Simulation summary

Compound  Symmetry  Case  Method  Remark  Result  expt.
tetragonal Cu2PtMn  No. 139  uniaxially strained by +4.5% along [110]  WC  -  mean density of states in a window of roughly ±0.2 eV centred on EF 0.417 states/eV per atom; average Fermi velocity 5.822 10⁵ m/s; spin polarization P close to the Fermi level -20.94 %; largest local spin magnetic moment μ_spin 3.727 Bohr magnetons  -
orthorhombic NiTa2  No. 69  -  HSEsol  -  mean density of states in a window of roughly ±0.2 eV centred on EF 0.664 states/eV per atom; average Fermi velocity 5.018 10⁵ m/s  -
tetragonal Re2NbZr  No. 123  -  r2SCAN meta-GGA  -  mean density of states in a window of roughly ±0.2 eV centred on EF 0.572 states/eV per atom; average Fermi velocity 5.545 10⁵ m/s  -
LiAg  Fd-3m  -  DFT (PBEsol)  -  mean density of states in a window of roughly ±0.2 eV centred on EF 0.332 states/eV per atom  -
NbS2  R-3m  at 0.5 GPa  r2SCAN+rVV10  -  mean density of states in a window of roughly ±0.2 eV centred on EF 0.611 states/eV per atom; average Fermi velocity 4.409 10⁵ m/s  -
tetragonal AlNi2W  No. 123  -  r2SCAN+rVV10  -  mean density of states in a window of roughly ±0.2 eV centred on EF 0.865 states/eV per atom; average Fermi velocity 3.616 10⁵ m/s; Drude plasma energy ħω_p averaged over directions 5.964 eV; Drude ħω_p (ab-plane component) 6.438 eV; c-axis Drude plasma frequency 4.880 eV; mean ρ0 × λ over crystal directions 6.621 10⁻¹⁶ Ω m²  -
CsCl-type FeCo  -  ε_biax = -2.4% in the (110) plane  DFT (PBEsol)  -  mean density of states in a window of roughly ±0.2 eV centred on EF 0.813 states/eV per atom; average Fermi velocity 3.564 10⁵ m/s; spin polarization P close to the Fermi level -61.51 %; largest local spin magnetic moment μ_spin 2.728 Bohr magnetons; strain energy 19.52 meV per atom; ⟨σ∥⟩ (tension positive) -12.10 GPa  unstrained FeCo (CuZn type, Pm-3m): ordered moment = 3 μB (for Fe, ordered state)
orthorhombic Nb2Ta2AsP3  No. 25  -  HSEsol  -  mean density of states in a window of roughly ±0.2 eV centred on EF 0.085 states/eV per atom  -
MgZrGa6  P4/mmm  -  r2SCAN+D3(BJ)  -  mean density of states in a window of roughly ±0.2 eV centred on EF 0.325 states/eV per atom  -
hexagonal Pd5Mn  No. 189  -  r2SCAN+rVV10  not the ground state  mean density of states in a window of roughly ±0.2 eV centred on EF 0.925 states/eV per atom; spin polarization P close to the Fermi level -26.88 %; largest local spin magnetic moment μ_spin 4.288 Bohr magnetons  -
orthorhombic CoMnLa2Si6  No. 38  ε_biax = -2.25% in the (001) plane  DFT (PBEsol)  -  mean density of states in a window of roughly ±0.2 eV centred on EF 0.428 states/eV per atom; strain energy 12.00 meV per atom; ⟨σ∥⟩ (tension positive) -5.257 GPa  -
orthorhombic VZr2B4  No. 71  ε_biax = -1.2% in the (001) plane  DFT (PBEsol)  -  mean density of states in a window of roughly ±0.2 eV centred on EF 0.405 states/eV per atom; strain energy 3.964 meV per atom; ⟨σ∥⟩ (tension positive) -4.979 GPa  -
monoclinic In2Ir  No. 12  ε_biax = +4.5% in the (001) plane  vdW-DF2  -  mean density of states in a window of roughly ±0.2 eV centred on EF 0.433 states/eV per atom; strain energy 14.70 meV per atom; ⟨σ∥⟩ (tension positive) 2.175 GPa  -
tetragonal RuMo2  No. 139  lattice fixed to that of Ta2Ru  DFT (PBEsol)  -  mean density of states in a window of roughly ±0.2 eV centred on EF 1.336 states/eV per atom; average Fermi velocity 3.852 10⁵ m/s  -
tetragonal Au2RhSc  No. 123  -  MS2  -  mean density of states in a window of roughly ±0.2 eV centred on EF 0.161 states/eV per atom  -
cubic SnOs2Ti  No. 225  lattice fixed to that of TiOs2Ge  HLE17  -  mean density of states in a window of roughly ±0.2 eV centred on EF 0.041 states/eV per atom  -
cubic GaZnSc2  No. 225  -  r2SCAN meta-GGA  -  mean density of states in a window of roughly ±0.2 eV centred on EF 0.611 states/eV per atom; average Fermi velocity 3.501 10⁵ m/s; Drude plasma energy ħω_p averaged over directions 3.561 eV; mean ρ0 × λ over crystal directions 15.91 10⁻¹⁶ Ω m²  -
SrPt3Ag2  P6/mmm  -  vdW-DF-cx  -  mean density of states in a window of roughly ±0.2 eV centred on EF 0.340 states/eV per atom  -
monoclinic HfNb5  No. 12  uniaxially strained by -0.5% along [100]  DFT (PBEsol)  -  mean density of states in a window of roughly ±0.2 eV centred on EF 1.533 states/eV per atom; strain energy 0.094 meV per atom; σ_uniaxial (tensile > 0) -0.322 GPa  -
monoclinic Al3InBa2  No. 8  -  HSEsol  -  mean density of states in a window of roughly ±0.2 eV centred on EF 0.084 states/eV per atom  -
orthorhombic Al3CuNiPt  No. 38  -  BLYP  -  mean density of states in a window of roughly ±0.2 eV centred on EF 0.312 states/eV per atom  -
monoclinic Sn2HfSe6  No. 12  -  rVV10  -  mean density of states in a window of roughly ±0.2 eV centred on EF 0.192 states/eV per atom; G_Hill 16.51 GPa; Young's modulus (Voigt–Reuss–Hill average) 42.73 GPa; Poisson's ratio (Voigt–Reuss–Hill average) 0.294  -
VPd2Au  P4/mmm  +1.5% uniaxial strain along [100], other dimensions held  rSCAN  -  mean density of states in a window of roughly ±0.2 eV centred on EF 0.851 states/eV per atom; average Fermi velocity 4.198 10⁵ m/s  -
tetragonal NbZrGe2Sb2  No. 99  (001) biaxial strain, ε∥ = -3%, ε⊥ = 0  HSE06 hybrid DFT  -  mean density of states in a window of roughly ±0.2 eV centred on EF 0.201 states/eV per atom; strain energy 35.04 meV per atom; ⟨σ∥⟩ (tension positive) -10.18 GPa  -